First-principles data

We ran r²SCAN on wolframite-type TaScO₄ (ε_[010] = -1%, uniaxial) (remark: without LO-TO splitting) and found that its highest phonon wavenumber at q = 0 (without LO–TO splitting) is 833 1/cm. When Ti3GeO8 (P-4m2) is calculated with PBEsol (remark: doubtful: the cell and its end members may not have kept one structure), the energy relative to the composition-weighted average of TiO₂ and GeO₂ in their Fd3̄m forms is -28.79 meV per atom. When Mn2Nb5 (R-3m) is calculated with AM05, the DOS near E_F (about ±0.2 eV) is 0.820 states/eV per atom. We ran PBEsol on Ir₂RuW (P4/mmm, tetragonal) and found that its frequency of the lowest Γ-point optical mode (negative values denote imaginary frequencies) is 92.57 1/cm, its ab-plane electron-phonon resistivity at 300 K is 11.42 μΩ·cm, its c-axis electron-phonon resistivity at 300 K is 9.736 μΩ·cm, its electron-phonon coupling strength λ is 0.314 and its mean free path of electrons at 300 K is 11.58 nm.